Simulation summary

SiO$_{2}$ (101) (I$\bar{4}$2d) on top of NiTiO$_{3}$ (0001) (R$\bar{3}$)
functional: r2SCAN+rVV10
work of interfacial separation: 1.06 J/m^2
interface dipole Δ: 2.45 eV

I-42d ZnSnP2(100) on P-4m2 Si3Ge(110) [diamond structure (100)], fit 2
functional: r2SCAN+rVV10
work of separation (WoS): 2.37 J/m^2
interface dipole Δ: -1.02 eV

Cu$_{3}$VS$_{4}$ (100) (P$\bar{4}$3m) on top of K$_{3}$OI (100) (Pm$\bar{3}$m)
functional: r2SCAN+rVV10
work of interfacial separation: 1.09 J/m^2
interface dipole Δ: 2.53 eV

YIr$_{2}$ (111) (Fd$\bar{3}$m) on top of SiS$_{2}$ (100) (Ibam)
functional: r2SCAN+rVV10
remark: this method failed a lab check: work of separation
work of interfacial separation: 1.27 J/m^2

Pt (001)/LiTaO$_{3}$ (11$\bar{2}$0) interface
functional: r2SCAN+rVV10
remark: this method failed a lab check: a work of adhesion's change between two substrates
work of separation (WoS): 1.12 J/m^2
effective work of adhesion min(W$_{sep}$, 2γ_metal): 1.12 J/m^2
Young's contact angle: 123 °

BaTiO$_{3}$ (100) (P4mm) on top of Cu$_{2}$O (110) (Pn$\bar{3}$m)
functional: r2SCAN+rVV10
work of interfacial separation: 1.45 J/m^2

In$_{2}$O$_{3}$ (100) (Ia$\bar{3}$) on top of PrN (100) (Fm$\bar{3}$m)
functional: r2SCAN+rVV10
work of interfacial separation: 1.74 J/m^2
interface dipole Δ: 1.76 eV

Cu$_{3}$NbSe$_{4}$ (110) (P$\bar{4}$3m) on top of AlInP$_{2}$ (112) (P$\bar{4}$m2) [zincblende (110)]
functional: r2SCAN+rVV10
work of interfacial separation: 0.78 J/m^2
interface dipole Δ: 1.27 eV

P-62m Pd2Si(10-10) on Fm-3m K2O(110)
functional: r2SCAN+rVV10
remark: this method failed a lab check: work of separation
work of interfacial separation: 1.17 J/m^2

Ni$_{3}$Sn$_{4}$ (100) (C2/m) on top of BaCO$_{3}$ (001) (Pnma)
functional: r2SCAN+rVV10
remark: this method failed a lab check: work of separation
work of interfacial separation: 0.37 J/m^2

Ir (001)/α-silicon nitride-type Si$_{3}$N$_{4}$ (10$\bar{1}$0) interface
functional: r2SCAN+rVV10
remark: this method failed its lab check
work of separation (WoS): 2.87 J/m^2
effective work of adhesion min(W$_{sep}$, 2γ_metal): 2.87 J/m^2
Young's contact angle: 101 °

NbP (001) (I4$_{1}$md) on top of Te (10$\bar{1}$0) (P3$_{1}$21)
functional: r2SCAN+rVV10
remark: this method failed a lab check: work of separation
work of interfacial separation: 1.60 J/m^2

ZrO$_{2}$ (110) (Fm$\bar{3}$m) on top of C (110) (Fd$\bar{3}$m)
functional: r2SCAN+rVV10
work of interfacial separation: 1.34 J/m^2
interface dipole Δ: -3.50 eV

RbIO$_{3}$ (11$\bar{2}$0) (R3m) on top of BiAlO$_{3}$ (11$\bar{2}$0) (R3c)
functional: r2SCAN+rVV10
work of interfacial separation: 0.67 J/m^2
interface dipole Δ: 0.26 eV

Pm-3m ScAl3(111) on P3121 GaPO4(0001)
functional: r2SCAN+rVV10
remark: this method failed a lab check: work of separation
work of interfacial separation: 1.68 J/m^2

Sm$_{2}$O$_{2}$Te (103) (I4/mmm) on top of Y$_{3}$Al$_{5}$O$_{12}$ (110) (Ia$\bar{3}$d)
functional: r2SCAN+rVV10
work of interfacial separation: 1.29 J/m^2
interface dipole Δ: 0.29 eV

ScNiBi (110) (F$\bar{4}$3m) on top of C (110) (Fd$\bar{3}$m)
functional: r2SCAN+rVV10
work of interfacial separation: 2.90 J/m^2
interface dipole Δ: -1.69 eV

TaN (10$\bar{1}$0) (P$\bar{6}$2m) on top of SnO$_{2}$ (100) (P4$_{2}$/mnm)
functional: r2SCAN+rVV10
remark: this method failed a lab check: work of separation
work of interfacial separation: 3.42 J/m^2

Si$_{3}$N$_{4}$ (10$\bar{1}$0) (P31c) on top of GeO$_{2}$ (10$\bar{1}$0) (P3$_{1}$21)
functional: r2SCAN+rVV10
work of interfacial separation: 2.46 J/m^2
closest atomic contact across the interface: 1.62 Å
interface dipole Δ: -1.19 eV

Cu$_{3}$TaTe$_{4}$ (100) (P$\bar{4}$3m) on top of Ga$_{2}$O$_{3}$ (100) (C2/m)
functional: r2SCAN+rVV10
work of interfacial separation: 0.43 J/m^2

Pd$_{3}$S (001) (Cmcm) on top of HfO$_{2}$ (100) (P4$_{2}$/nmc)
functional: r2SCAN+rVV10
remark: this method failed a lab check: work of separation
work of interfacial separation: 1.24 J/m^2

NbP (001) (I4$_{1}$md) on top of Nd$_{2}$O$_{2}$Se (0001) (P$\bar{3}$m1)
functional: r2SCAN+rVV10
remark: this method failed a lab check: work of separation
work of interfacial separation: 0.90 J/m^2

NiS (11$\bar{2}$0) (R3m) on top of SiC (110) (F$\bar{4}$3m)
functional: r2SCAN+rVV10
remark: this method failed a lab check: work of separation
work of interfacial separation: 2.02 J/m^2

Cmmm Ta5B6(010) on I4/mmm TaNi2(001)
functional: r2SCAN+rVV10
work of interfacial separation: 6.17 J/m^2
work function of Ta$_{5}$B$_{6}$ minus that of TaNi$_{2}$: 0.12 eV